| Formula | Space group | Case | Method | Remark | Result |
|---|---|---|---|---|---|
| single gas-phase pair of neutral Ti and Pd atoms | - | lowest-energy electronic state found | scalar-relativistic r²SCAN | - | highest occupied orbital energy (2 Å apart) -3.47 eV |
| loss of one O atom from adsorbed HCO to the Cu(111) surface, leaving CH* and O* | - | - | RPBE//rev-vdW-DF2 | not checked against measurements | reaction energy (each species adsorbed separately) 0.82 eV |
| electron-impact cracking of S(OH)2 gas to S(OH)⁺ + OH + 2e⁻ | - | - | r²SCAN-D4//ωB97X-D3(BJ) | not checked against measurements | thermochemical threshold energy at 0 K 12.35 eV |
| polar orthorhombic (Pca21) HfO2 with Ti on 6.25% of the cation sites | - | (001) film at -2% biaxial strain, one quasi-random Hf30Ti2O64 cell, single domain, axis 1 the long one and 3 along the polarization as counted from fluorite | r²SCAN+rVV10 | - | clamped-ion piezoelectric constant e33 0.68 C/m²; internal-strain part of the piezoelectric constant e33 -1.44 C/m²; clamped-ion elastic constant C33 470 GPa |
| reaction cyclo[CH(SiI3)CHCHCHCH]* → cyclo[CH(SiI2)CHCHCHCH]* + I* on Si-terminated Mo3Si(110) | - | - | harmonic transition-state theory on rev-vdW-DF2 | this method missed its lab check on barriers | log10 of the forward rate constant in s⁻¹ (200 °C) 8.3; log10 of the forward rate constant in s⁻¹ (300 °C) 9.1; log10 of the forward rate constant in s⁻¹ (400 °C) 9.6; log10 of the backward rate constant in s⁻¹ (300 °C, per site at unit coverages) 1.1; log10 of the reaction probability per collision from the gas (300 °C) 0.0 |
| aqueous conversion of [Ca(C2H4O7P2)(H2O)4]²⁻ (distorted pentagonal bipyramidal, singlet, ligand bound by 3 phosphoryl O, protonated at alcohol O) to [Ca(C2H4O7P2)(H2O)5]²⁻ (pentagonal bipyramidal, singlet, ligand bound by 2 phosphoryl O, protonated at alcohol O) | - | balanced by liquid water; ligand, in any protonation state: 1-hydroxyethane-1,1-diphosphonate | PBE0-D3(BJ)/SMD//B3LYP-D4 with no outer waters | not checked against measurements | standard Gibbs energy change at 25 °C -0.2 kJ/mol |
| gas-phase reaction MoF6 + cyclo[NHSiH2NHSiH2] → Mo(cyclo[NSiH2NHSiH2])F5 + HF | - | second reactant: a molecular model of a silazane ring of two Si; surface modeled: silicon nitride | transition-state theory with Eckart tunneling on PBE0-D3(BJ)//ωB97X-D3(BJ) | not checked against measurements; a structure keeps a stray imaginary mode | log10 of the rate constant in cm³ molecule⁻¹ s⁻¹ (100 °C, high-pressure limit) -23.0; log10 of the rate constant in cm³ molecule⁻¹ s⁻¹ (200 °C, high-pressure limit) -21.3; log10 of the rate constant in cm³ molecule⁻¹ s⁻¹ (300 °C, high-pressure limit) -20.1; log10 of the rate constant in cm³ molecule⁻¹ s⁻¹ (400 °C, high-pressure limit) -19.3 |
| alpha-quartz SiO2 | P3221 | F_i–H_i, charge +1, spin 1/2, about C1 symmetry, nucleus: O with 2 Si at 1.62 Å, 2.86 Å from the atom with the most spin | HSE06 | HSE06, which gave the structure, may spread the hole too far | net p spin on the atom (in its PAW sphere) 0.012 electrons |
| the gas-phase reaction MgCl → Mg + Cl | - | - | a collision-limit estimate on ωB97M(2)//PBE0-D3(BJ) | not checked against measurements | log10 of an upper bound on the high-pressure rate constant in s⁻¹ (200 °C) -20.0; log10 of an upper bound on the high-pressure rate constant in s⁻¹ (300 °C) -14.1; log10 of an upper bound on the high-pressure rate constant in s⁻¹ (400 °C) -9.9 |
| bare Ru(0001) slab | - | reaction Ru(chd)(CO)3 → Ru(chd)(CO)2* + CO* (Ru(chd)(CO)3 = tricarbonyl(1,3-cyclohexadiene)ruthenium) at a full inhibitor layer of (dimethylamino)trimethylsilane (bound by SiMe3(NMe2) → SiC5H14N* + ½ H2; 1.9 per nm²), less one molecule per cell,, supercell area of 1.57 nm² | optB88-vdW//r²SCAN+rVV10 | not checked against measurements; the inhibitors move aside, over an unknown barrier | transition-state energy (relative to the separated reactants) -3.29 eV; activation barrier (from the adsorbed state) 0.08 eV; shift of the transition-state energy by the inhibitor (inhibited less uninhibited surface, each at its best site) -0.06 eV; reaction energy (from the separated reactants to the adsorbed products) -3.93 eV |
| gas-phase reaction TeCl(NH2) → TeCl + NH2 | - | - | a collision-limit estimate on PBE0-D3(BJ) | not checked against measurements; spin-orbit coupling is treated only roughly | log10 of an upper bound on the high-pressure rate constant in s⁻¹ (200 °C) -8.2; log10 of an upper bound on the high-pressure rate constant in s⁻¹ (300 °C) -3.7; log10 of an upper bound on the high-pressure rate constant in s⁻¹ (400 °C) -0.6 |
| the gas-phase dissociative ionization e⁻ + AlBrI → AlBr⁺ + I + 2 e⁻ | - | - | CCSD(T)//ωB97X-D3(BJ) | not checked against measurements | thermochemical threshold energy at 0 K 10.58 eV |
| wurtzite GaN | P63mc | Mo_Ga defect, lowest-energy configuration for each charge state | r2SCAN | not checked against measurements | transition level above valence band (+2/+1) 0.81 eV; pressure coefficient of the transition level's height above the valence band (+2/+1) -6 meV/GPa; pressure coefficient of the transition level's depth below the conduction band (+2/+1) 41 meV/GPa |
| AlH adsorbed on Co(0001) | - | - | rev-vdW-DF2 | this method missed its lab check | formation energy (against Al(s) and H2(g)) -0.76 eV |
| clean β-Si3N4(0001) surface | - | C atom (bonded to 2 C and O, and to N of the surface) of intact adsorbed acetylacetone (enol), adsorbed at a surface density of 0.67 × 10¹⁴ per cm² | PBEsol ΔSCF on r²SCAN+rVV10 geometries | its lab check passed, but had no case like this; the surface is metastable, as it has a lower form; at best metastable, as a reacted form is lower | core-level C 1s binding energy (from the vacuum level of the adsorbate-free surface, calibrated to one measured line) 293.82 eV |
| clean TiN(100) | - | WOCl4 adsorbed, supercell area of 1.16 nm² | r²SCAN+rVV10 | - | change in the cell's dipole moment on adsorption (positive if its positive end points outward) -1.35 e Å; change in work function on adsorption 2.06 eV; zero-point correction to the adsorption energy 0.03 eV; harmonic entropy of adsorption (250 °C, 1 bar) -205 J/(mol K) |
| non-crystalline InGaZnO4 | - | Ga atom (with a share of the trapped electrons; neighbours O at 1.84, 1.88 and 1.89 Å; nearest metal In at 2.63 Å; 2.2 Å from the defect) at an O vacancy holding one H (charge -1; as H on metal; the missing O was bonded to 1 In and 3 Ga; nearest metals Ga at 2.0 Å, Ga at 2.2 Å, Ga at 2.5 Å, In at 2.5 Å and In at 2.9 Å) | r²SCAN ΔSCF | not checked against measurements; a learned potential made the glass; metals trap two of the electrons, and in HSE06 such forms are almost never as stable as charge +1; without the cell's charged background, about 0.2 eV higher per unit of positive charge | core-level Ga 2p binding-energy shift (relative to its element's mean in the defect-free film) -0.28 eV |
| SiCl2F(ads) → SiClF(ads) + Cl(ads) on Si-terminated NbSi2(10-12) | - | - | harmonic transition-state theory on r²SCAN+rVV10//rev-vdW-DF2 | the same calculation in rev-vdW-DF2 missed its lab check on barriers | log10 of the forward rate constant in s⁻¹ (200 °C) 10.9; log10 of the forward rate constant in s⁻¹ (300 °C) 11.2; log10 of the forward rate constant in s⁻¹ (400 °C) 11.4; log10 of the backward rate constant in s⁻¹ (300 °C, per site at unit coverages) 7.4 |
| amorphous Ga-Zn oxide (Ga:Zn = 1:1) | - | O atom (of a hydroxyl; neighbours Ga at 1.93 Å (which has 5 O), Zn at 2.05 Å (5 O); H at 0.988 Å; 0.99 Å from the defect) at interstitial H (charge -1; as a hydroxyl; nearest metals Ga at 2.4 Å, Ga at 2.5 Å, Zn at 2.5 Å, Ga at 2.7 Å and Ga at 2.9 Å) | r2SCAN | not checked against measurements; a learned potential made the glass; metals trap two of the electrons, and in HSE06 such forms are almost never as stable as charge +1; includes a lasting rearrangement of the glass; without the cell's charged background, about 0.2 eV higher per unit of positive charge; with the core hole its sign may differ | initial-state O 1s binding-energy shift (relative to its element's mean in the defect-free film) 0.48 eV; initial-state O 1s binding-energy shift (relative to the same atom without the defect) 0.88 eV |
| non-crystalline Ga2O3 | - | O atom (bonded to 3 Ga; 3.94 Å from the defect) at interstitial H (charge +1; as a hydroxyl; nearest metals Ga at 2.5 Å, Ga at 2.6 Å, Ga at 2.9 Å, Ga at 3.0 Å and Ga at 3.3 Å) | r2SCAN | not checked against measurements; a learned potential made the glass; without the cell's charged background, about 0.2 eV higher per unit of positive charge; with the core hole its sign may differ | initial-state O 1s binding-energy shift (relative to its element's mean in the defect-free film) -0.12 eV; initial-state O 1s binding-energy shift (relative to the same atom without the defect) 0.06 eV |
| gas-phase reaction Al(CH3CH(CH3)O)(CH3)2 + Si(NH2)(OSiH3)3 → Al(NHSi(OSiH3)3)(CH3CH(CH3)O)(CH3) + CH4 | - | second reactant: a molecular model of an amino group on oxide; surface modeled: silicon oxynitride | PW6B95-D3(BJ)//ωB97X-D3(BJ) | not checked against measurements; the new group bends back onto the metal, which a surface may not allow | reaction enthalpy at 298 K -145.5 kJ/mol |
| sinoite (Si2N2O) | - | Zn_Si defect, charge +1, spin 3/2, about C1 symmetry, nucleus: N with 2 Si at 1.74 to 1.75 Å and 1 Zn at 1.97 Å, with the most spin, mean of 2 alike | r²SCAN on HSE06 geometries | not fully relaxed | quadrupole coupling eQVzz/h of ¹⁴N 4.26 MHz; net spin on the atom (in its Voronoi cell) 0.769 electrons |
| the gas-phase dissociative ionization e⁻ + InHEt → InEt + H⁺ + 2 e⁻ | - | - | CCSD(T)//ωB97X-D3(BJ) | not checked against measurements | thermochemical threshold energy at 0 K 14.98 eV |
| the gas-phase dissociative ionization e⁻ + SnMe2Et → SnMe2⁺ + C2H5 + 2 e⁻ | - | - | PBE0-D3(BJ)//ωB97X-D3(BJ) | not checked against measurements | thermochemical threshold energy at 0 K 9.05 eV |
| the reaction Al(C2H5)3* → Al(C2H5)2* + C2H5* on Al-terminated Al3Ti(110) precovered with 6.4 I per nm² | - | 1.4 nm² cell | harmonic transition-state theory on rev-vdW-DF2 | this method missed its lab check on clean surfaces' barriers; the barrier may be too high, as the path starts above the reactants' lowest state; may be too fast, as any rise to the separated fragments isn't counted | log10 of the forward rate constant in s⁻¹ (200 °C) -9.6; log10 of the forward rate constant in s⁻¹ (300 °C) -6.1; log10 of the forward rate constant in s⁻¹ (400 °C) -3.6; log10 of the reaction probability per collision from the gas (300 °C, if the layer doesn't block it) -18.0 |
| Hf(NMe2)4 adsorbed on Mo(110), with half a layer of O in threefold hollows (2×1) | - | coverage 0.89 per nm², reacted: split into HfC6H18N3 (on Mo and O) and C2H6N (on Mo), 1 Hf-N bond opened | rev-vdW-DF2 | not checked against measurements; other products may be lower | reactive adsorption energy from the gas (negative if exothermic) -3.28 eV |
| InGaZnO4 (space group R3m) doped with 1.4×10²¹ cm⁻³ Sn on 11.1% of the Ga sites | - | ordered uncharged dopants in a crystal with separate gallium and zinc layers, r2SCAN-optimized lattice of the undoped material, spin-orbit effects ignored | HSE06 on r²SCAN geometries | this method missed its lab check | rise of the absorption edge (undoped host with as many electrons in rigid bands) 1.341 eV; optical effective mass (undoped host with as many electrons in rigid bands) 0.455 m_e; unscreened plasma energy (undoped host with as many electrons in rigid bands) 2.03 eV |
| amorphous HfO2 with 6.7 OH per 100 Å² of surface | - | reaction MoO2Cl2 → MoO2Cl* + Cl* at a full inhibitor layer of butylphosphonic acid (bound by BuPO3H2 + OH* → PC4H10O3* + H2O; 3.3 per nm²), less one molecule per cell,, 10 Pa gas pressure, 1.19 nm² cell | transition-state theory on optB88-vdW//r²SCAN+rVV10 | not checked against measurements; one patch of a glass that a learned potential made; the product can fall back, so it assumes a further step that takes 1 s; with estimated vibrations | log10 of the net rate per site in s⁻¹, ignoring competing reactions (250 °C) -4.1; log10 of the net rate per site in s⁻¹, ignoring competing reactions (400 °C) -6.3; log10 of the net rate per site in s⁻¹, ignoring competing reactions (550 °C) -7.6 |
| amorphous oxide with a metal composition of In:Ga:Zn = 1:3:6 | - | O atom (bonded to 1 Ga and 2 Zn; 2.94 Å from the defect) at an O vacancy (charge +2; the missing O was bonded to 2 Ga and 2 Zn; nearest metals Zn at 2.4 Å, Ga at 2.4 Å, Zn at 2.5 Å, Ga at 3.0 Å and Zn at 3.1 Å) | HSE06 on r²SCAN geometries | such values missed their lab check; a learned potential made the glass | quadrupole coupling C_Q of ¹⁷O 5.91 MHz |
| clean MgO(100) surface | - | etch step CH3F(g) → CH3 (on 1 O) + F (on 1 Mg) (CH3F breaking its C-F bond), in-plane cell area of 1.41 nm² | r²SCAN+rVV10 | - | change in the cell's outward dipole (with the products adsorbed, from the surface before the step) -0.53 e Å |
| rutile-phase TiO2 containing 2 Al in place of Ti and 1 vacant O site per 16 formula units | - | lowest arrangement found, (001) film clamped to the lattice of RuO2, space group Fmm2, the ideal rutile cell's axes a ≤ b, single domain at 0 K and fixed strain | r²SCAN+rVV10 with PBEsol's Born charges and ε∞ | this method missed its lab check; the rutile cell can't hold a distortion that may lower it; functionals disagree over twofold along one direction; functionals disagree on whether it's polar; the cell is polar, so this may be a frozen ferroelectric's response; undoped rutile TiO2 comes out much too soft | mean static permittivity 153; static permittivity normal to the film 323; static permittivity along a 67.3; static permittivity along b 67.3; static permittivity along c 323 |
| CaF2 | Fm-3m | C1 (fluorite) structure, fully relaxed tensile deformation in the [111] direction | r2SCAN | - | strain energy (at 1% tensile strain) 0.4 meV/atom; strain energy (at 2.5% tensile strain) 2.3 meV/atom; strain energy (at 5% tensile strain) 8.5 meV/atom; strain energy (at 7.5% tensile strain) 17.7 meV/atom; strain energy (at 10% tensile strain) 29.2 meV/atom |